Simulation summary

[GeCl₂(H₂O)] (solvent: water), S = 0 state in trigonal-pyramidal geometry; B3LYP-D4/C-PCM with no outer waters; bond length from Ge to Cl 2.308 Å; bond length from Ge to water 2.188 Å